Task: estimate the DFT (PBEsol) result for BZrN2Cl(100) surface (space group I-4m2) (5.9 Å slab).
Answer: E_vac − E_CBM 4.20 eV